Simulation summary

clean NiAl(110) surface, surface Ni atom (bonded to 6 Al and 4 Ni, and to C of the adsorbate; level with the adsorbate-free surface's top heavy atom; one of 2 alike) beside intact adsorbed Cr(CO)6, adsorbate coverage of 1.08 per nm²
functional: PBEsol ΔSCF on r2SCAN+rVV10 geometries
remark: its lab check passed, but had no case like this; at best metastable, as a reacted form is lower
nickel 2p3/2 electron binding energy below the Fermi level after calibration against a single experimental peak: 853.49 eV
Ni 2p3/2 core-level shift with respect to the substrate line: 0.62 eV

pristine (010) facet of Pnma NiSi (smallest lattice constant b), surface Ni atom (bonded to 4 Si, and to S of the adsorbate; 0.2 Å above the adsorbate-free surface's top heavy atom) beside intact adsorbed MeSH, adsorbate coverage of 0.89 per nm²
functional: PBEsol ΔSCF on r2SCAN+rVV10 geometries
remark: its lab check passed, but had no case like this; the thin slab distorts; the surface is metastable, as it has a lower form; its calibration, in a metal, may not carry over; at best metastable, as a reacted form is lower
nickel 2p3/2 electron binding energy below the Fermi level after calibration against a single experimental peak: 853.04 eV